Calculated properties

Task: estimate the HSE06 result for Au substituting for Zn (9-fold site) in Ba2Zn2Al (C2/m) (1 in 12) (remark: doubtful: it relaxed to a cell whose proportions differ from the given one's by over 8%).
Answer: substitution energy -1.07 eV

Task: estimate the BEEF-vdW result for the Cr$_{Fe}$ defect in NiCo$_{2}$Fe (No. 123) (1 of 8 replaced) (remark: doubtful: it includes the strain energy of another functional's geometry).
Answer: substitution energy 0.65 eV

Task: estimate the r2SCAN result for the Cd$_{Mn}$ defect in Cu3Au-type Mn$_{3}$Ge (1 of 24 replaced).
Answer: substitution energy 0.87 eV

Task: estimate the PBEsol result for the Hf$_{Sc}$ defect (site 2 of 5) in scandium(III) telluride (No. 2) (1 of 16 replaced).
Answer: substitution energy 1.08 eV

Task: estimate the LDA result for a vanadium-on-Ti substitution in AlTiLaGe$_{2}$ (No. 119) (1 of 5 replaced) (remark: doubtful: it includes the strain energy of another functional's geometry).
Answer: substitution energy 1.09 eV

Q: What does LDA give for the Au$_{Pd}$ defect (site 1 of 3) in Pd$_{5}$Ca$_{6}$ (No. 12) (1 of 15 replaced) (remark: doubtful: it includes the strain energy of another functional's geometry)?
A: The substitution energy is -0.29 eV.

Q: What does rev-vdW-DF2 give for In substituting for Cr in Cr3Si (Pm-3n) (1 in 24) (remark: doubtful: it includes the strain energy of another functional's geometry)?
A: The substitution energy is 3.96 eV.

Q: What does optB86b-vdW give for the Co$_{Ru}$ defect in NiRu$_{2}$B$_{2}$ (No. 127) (1 of 16 replaced) (remark: doubtful: it includes the strain energy of another functional's geometry)?
A: The substitution energy is 0.09 eV.

Q: What does SG4 give for the Sb$_{Si}$ defect (site 1 of 2) in AuCaSrSi$_{3}$ (No. 69) (1 of 12 replaced) (remark: doubtful: it includes the strain energy of another functional's geometry)?
A: The substitution energy is 0.55 eV.

Task: estimate the LDA result for Pt substituting for Ni (next to 6 Al and 7 Ni) in Ni5Al3 (Cmmm) (1 in 20) (remark: doubtful: it includes the strain energy of another functional's geometry).
Answer: substitution energy -0.51 eV

Task: estimate the HSE06 result for the Sn$_{Ge}$ defect in PtCaGe (No. 157) (1 of 9 replaced).
Answer: substitution energy -0.18 eV

Q: What does r2SCAN+D3(BJ) give for the N$_{O}$ defect in Cu$_{6}$YO$_{8}$ (No. 225) (1 of 32 replaced) (remark: doubtful: it includes the strain energy of another functional's geometry)?
A: The substitution energy is 3.52 eV.

Task: estimate the r2SCAN result for Na substituting for Mg in Mg2Pb3S5 (C2/m) (1 in 6) (remark: doubtful).
Answer: substitution energy 1.08 eV

Task: estimate the r2SCAN result for the Sn$_{In}$ defect in InCd$_{2}$LiTe$_{4}$ (No. 121) (1 of 4 replaced) (remark: doubtful).
Answer: substitution energy 1.23 eV

Task: estimate the vdW-DF2 result for the Cl$_{Se}$ defect (site 1 of 2) in Hg$_{4}$SSe$_{3}$ (No. 31) (1 of 12 replaced) (remark: doubtful: it includes the strain energy of another functional's geometry).
Answer: substitution energy -0.62 eV

Task: estimate the r2SCAN+rVV10 result for the Bi$_{Sn}$ defect (next to 6 S) in SnZrS$_{2}$Te$_{2}$ (No. 156) (1 of 8 replaced).
Answer: substitution energy 0.45 eV

Task: estimate the OFR2 result for the Fe$_{Cr}$ defect in Cr$_{2}$WTa (No. 225) (1 of 16 replaced) (remark: doubtful: it includes the strain energy of another functional's geometry).
Answer: substitution energy 0.01 eV

Task: estimate the PBEsol result for the Rb$_{Cs}$ defect in YbCsCl$_{3}$ (No. 166) (1 of 7 replaced).
Answer: substitution energy 0.28 eV

Task: estimate the r2SCAN+rVV10 result for the Sr$_{Ba}$ defect (18-fold site) in Ir$_{4}$Ba$_{3}$Ge$_{16}$ (No. 69) (1 of 6 replaced).
Answer: substitution energy 0.35 eV

Q: What does r2SCAN+rVV10 give for the Mg$_{Al}$ defect in AlInCu$_{2}$O$_{4}$ (No. 44) (1 of 4 replaced)?
A: The substitution energy is 1.56 eV.

Q: What does optB88-vdW give for the Pb$_{In}$ defect (12-fold site) in In$_{5}$ZnCa (No. 123) (1 of 20 replaced) (remark: doubtful: it includes the strain energy of another functional's geometry)?
A: The substitution energy is -0.01 eV.

Task: estimate the HSE06 result for the Al$_{Zn}$ defect (site 1 of 3) in Zn$_{4}$Pt$_{3}$La$_{2}$Mg (No. 21) (1 of 12 replaced).
Answer: substitution energy -0.59 eV

Task: estimate the PBEsol result for the Ni$_{Zn}$ defect (next to 1 Pd and 2 Zn) in Zn$_{4}$Pd$_{2}$Ba$_{3}$ (No. 12) (1 of 12 replaced).
Answer: substitution energy 0.43 eV

Q: What does optB88-vdW give for the Sb$_{Si}$ defect in tetragonal yttrium disilicide (1 of 36 replaced) (remark: doubtful: it includes the strain energy of another functional's geometry)?
A: The substitution energy is 0.93 eV.